compound	symmetry	method	remark	energy of mixing ΔE_mix (reference states: Si2C3 and Ge2C3, both in space group C2/m) [meV/atom]
SiGe3C6	Cm	GFN1-xTB (tight binding)	doubtful: the cell and its end members may not have kept one structure	1.535